Computed values

## bare Au(111), reaction N2H4 → NH2* + NH2* (dissociative adsorption), 1.16 nm² cell
r2SCAN+rVV10 results
Bader partial charge of the reacting gold atom at the transition state: 0.16 e